Calculated properties

According to rev-vdW-DF2, the reaction CH2CHCCH* → CHCHCCH* + H* on Mo(110) (remark: this method missed its lab check) has an activation energy from the adsorbed reactant of 0.51 eV and an apparent activation barrier, referenced to the gas-phase reactant of -4.40 eV.
At the rev-vdW-DF2 level, CH3CH2CH2CH2(ads) → CH3CH2CH2CH(ads) + H(ads) on the Ru(10-11) surface (remark: this method missed its lab check) shows an activation energy from the adsorbed reactant of 0.35 eV.
At the r²SCAN+rVV10//rev-vdW-DF2 level, the reaction cyclo[CH(Si)CHCHCHCH]* → (Cp)* + Si* on Si/Ti-terminated C54-TiSi2(131) (axes a < b < c) (remark: the same calculation in rev-vdW-DF2 missed its lab check; the saddle is mainly another motion than the bond's breaking) shows an activation energy from the adsorbed reactant of 0.14 eV.
At the optB88-vdW//rev-vdW-DF2 level, cleavage of iodine from surface-bound SiICH3, with SiCH3 and I both staying adsorbed, on NbSi2(10-12) terminated by silicon (remark: the same calculation in rev-vdW-DF2 missed its lab check) shows an activation energy from the adsorbed reactant of 0.01 eV.
According to optB88-vdW//rev-vdW-DF2, Ti(NH3)I(ads) → TiI(ads) + NH3(ads) on mixed-terminated (N/Ti) TiN(100) (remark: the same calculation in rev-vdW-DF2 missed its lab check) has an activation energy from the adsorbed reactant of 0.53 eV.
According to RPBE//rev-vdW-DF2, the reaction CNH* → NH* + C* on Si-terminated hexagonal MoSi2(10-11) has an activation energy from the adsorbed reactant of 1.36 eV.
At the optB88-vdW//rev-vdW-DF2 level, dissociation of adsorbed HCO into adsorbed CO and an adsorbed H atom on Si-terminated PtSi(011) (axes b < a < c) (remark: the same calculation in rev-vdW-DF2 missed its lab check) shows an activation energy from the adsorbed reactant of 0.72 eV.
At the optB88-vdW//rev-vdW-DF2 level, the loss of one H atom from adsorbed N2H4 to the Rh(111) surface, leaving NH2NH* and H*, at a chlorine precoverage of 4.0 atoms per nm² (slab area 1.01 × 10⁻¹⁴ cm² per cell) (remark: the same calculation in rev-vdW-DF2 missed its lab check on clean surfaces' barriers) shows an activation energy from the adsorbed reactant of 1.11 eV, a reverse activation barrier from the separately adsorbed products of 1.02 eV and a TS energy shift, covered minus clean surface, gas-referenced of 0.13 eV.
According to rev-vdW-DF2, CH2CHCO(ads) → CHCHCO(ads) + H(ads) on the Co(0001) surface (remark: this method missed its lab check) has an activation energy from the adsorbed reactant of 0.41 eV.
According to optB88-vdW//rev-vdW-DF2, the reaction Al(CH3)3I* → Al(CH3)3* + I* on Al-terminated γ-TiAl(110) (remark: the same calculation in rev-vdW-DF2 missed its lab check; only an estimate, as no saddle converged) has an activation energy from the adsorbed reactant of 0.26 eV.
At the RPBE//rev-vdW-DF2 level, the elementary step Ta(NH2)I2* → Ta(NH)I2* + H* on the N-terminated (10-11) surface of ε-phase TaN shows an activation energy from the adsorbed reactant of 0.98 eV.
At the RPBE//rev-vdW-DF2 level, the surface reaction cyclo[C(CH2CH3)(O)CHCHCHCH](a) → CH3CH2C(O)CHCHCHCH(a) on the Ir(111) facet shows an activation energy from the adsorbed reactant of 0.75 eV.
At the r²SCAN+rVV10//rev-vdW-DF2 level, the surface reaction Al(CH3CH(CH2)CH3)2Cl(ads) → Al(CH3CH(CH2)CH3)2(ads) + Cl(ads) on NiAl(110) with mixed Al/Ni termination (remark: the same calculation in rev-vdW-DF2 missed its lab check; the saddle has no imaginary mode on a rigid slab) shows an activation energy from the adsorbed reactant of 0.20 eV and an apparent activation barrier, referenced to the gas-phase reactant of -1.46 eV.
According to r²SCAN+rVV10//rev-vdW-DF2, the dissociation of adsorbed Al(CH3)3F into adsorbed Al(CH3)3 and F on the Al/Rh-terminated RhAl(110) surface (remark: the same calculation in rev-vdW-DF2 missed its lab check; only an estimate, as no saddle converged; the top lies below the separated reactants or products) has an activation energy from the adsorbed reactant of -0.05 eV.
At the optB88-vdW//rev-vdW-DF2 level, HN(CH3)2(ads) → N(CH3)2(ads) + H(ads) on the W(110) surface (remark: the same calculation in rev-vdW-DF2 missed its lab check) shows an activation energy from the adsorbed reactant of 0.87 eV and an apparent activation barrier, referenced to the gas-phase reactant of -0.56 eV.
According to RPBE//rev-vdW-DF2, Al(C2H5)Cl2* → Al(C2H5)Cl* + Cl* on the Al-terminated θ-CuAl2(001) surface has an activation energy from the adsorbed reactant of 0.21 eV and an apparent activation barrier, referenced to the gas-phase reactant of -0.64 eV.
According to rev-vdW-DF2, CH2OH_ads → CH2_ads + OH_ads on Mo2N(001) (β phase, Mo/N surface termination) (remark: this method missed its lab check; the program warned about an electronic state) has an activation energy from the adsorbed reactant of 0.47 eV.
According to RPBE//rev-vdW-DF2, cleavage of fluorine from surface-bound SiFI, with SiI and F both staying adsorbed, on Mo3Si(110) terminated by silicon (remark: a lower path, on which other bonds change too, may exist; the barrier may be too low, as DFT didn't follow the whole path) has an activation energy from the adsorbed reactant of 1.09 eV.
At the rev-vdW-DF2 level, the reaction AlH(N(CH3)3)* → Al(N(CH3)3)* + H* on Al-terminated Al3Ti(110) (remark: this method missed its lab check; the saddle has no imaginary mode on a rigid slab) shows an activation energy from the adsorbed reactant of 0.51 eV.
According to RPBE//rev-vdW-DF2, Si3H8* → SiH3SiHSiH3* + H* on Si-terminated CoSi2(111) with 16.1 Si/nm² preadsorbed (slab area 1.12 × 10⁻¹⁴ cm² per cell) (remark: the reactant is unbound in this method, so this means little) has an activation energy from the adsorbed reactant of 0.66 eV.
According to rev-vdW-DF2, the reaction cyclo[C(CH3)CH2CH2CHCH]* → MeCpH* + H* on Al/Sc-terminated Al3Sc(111) (MeCpH: 1-methylcyclopentadiene) (remark: this method missed its lab check) has an activation energy from the adsorbed reactant of 0.72 eV.
According to rev-vdW-DF2, the migration of N(CH3)2 from adsorbed Al(N(CH3)2)(acac) onto the Al/Co-terminated CoAl(110) surface to leave adsorbed Al(acac) (acac: acetylacetonate) (remark: this method missed its lab check) has an activation energy from the adsorbed reactant of 0.88 eV.
At the r²SCAN+rVV10//rev-vdW-DF2 level, the surface reaction CH2C(C)CH2_ads → CH2CC_ads + CH2_ads on Al3Ta(110), Al termination (remark: the same calculation in rev-vdW-DF2 missed its lab check) shows an activation energy from the adsorbed reactant of 1.49 eV.
According to RPBE//rev-vdW-DF2, the reaction cyclo[C(CH2CH3)(Si)CHCHCHCH]* → (EtCp)* + Si* on Si-terminated IrSi(011) (axes b < a < c) has an activation energy from the adsorbed reactant of 0.61 eV.
According to rev-vdW-DF2, CH3NH2* dissociation to CH3NH* + H* over Si-terminated HfSi(210) (lattice constants b < c < a) (remark: this method missed its lab check) has an activation energy from the adsorbed reactant of 1.12 eV and an apparent activation barrier, referenced to the gas-phase reactant of -0.37 eV.
According to r²SCAN+rVV10//rev-vdW-DF2, the elementary step BH2N(C(CH3)(NCH(CH3)2))(CH(CH3)2)* → BH2* + iPr-AMD* over Cu(111) (iPr-amd: N,N'-diisopropylacetamidinate) (remark: the same calculation in rev-vdW-DF2 missed its lab check) has an activation energy from the adsorbed reactant of 1.15 eV and an apparent activation barrier, referenced to the gas-phase reactant of -0.48 eV.
According to r²SCAN+rVV10//rev-vdW-DF2, the dissociation of adsorbed Al(CH3)ClF into adsorbed Al(CH3)Cl and F on the Al/Ir-terminated IrAl(110) surface (remark: the same calculation in rev-vdW-DF2 missed its lab check) has an activation energy from the adsorbed reactant of 1.09 eV and an apparent activation barrier, referenced to the gas-phase reactant of -1.26 eV.
According to RPBE//rev-vdW-DF2, the reaction Al(CH3CH(CH2)CH3)(Cp)* → Al(CH3CH(CH2)CH3)* + (Cp)* on Al-terminated RuAl(100) has an activation energy from the adsorbed reactant of 0.47 eV.
At the rev-vdW-DF2 level, the reaction N2* → 2 N* on Ni-terminated δ-Ni2Si(100) (axes b < a < c) (remark: this method missed its lab check; a much lower path may exist) shows an activation energy from the adsorbed reactant of 2.52 eV and an apparent activation barrier, referenced to the gas-phase reactant of 1.62 eV.